Calculated properties

CSi3 in P3m1, neutral C vacancy, 36-atom cell, C-rich by DFT (PBEsol) => E_f -2.15 eV
(110)-oriented Ag2Sr surface in Imma, 8.2 Å thin film by DFT (PBE) => average nearest-neighbour interatomic distance 2.960 Å, height difference between the highest and lowest nuclei in the film 7.426 Å, minimum nearest-neighbour distance 2.790 Å
VTi2ZrSi4 in Pmmm by DFT (PBEsol) => lattice parameter a 3.589 Å, b-axis length 4.297 Å, lattice parameter c 7.564 Å, mass density 4.985 g/cm³, average nearest-neighbour interatomic distance 2.570 Å, average distance from Zr to its 12 nearest neighbors 2.805 Å
Nb2W2S5Te2Se in Pm by PBE+D3(BJ) => calculated E_gap 0.00 eV
(001)-oriented body-centered cubic Ta surface, 6.6 Å thin film by DFT (PBE) => density of electronic states g(E) within roughly 0.2 eV on either side of the Fermi level 1.253 states/eV per atom
(001)-oriented CuSr2O4 surface in I4/mmm, 18.1 Å thin film by DFT-LDA => workfunction 4.11 eV
monoclinic TaBiBa2O6 by r2SCAN meta-GGA => E_f -2.81 eV atom⁻¹
WGeSi in I4mm by SevenNet-l3i5 (machine-learned potential) => average volume per atom 14.5 Å3/atom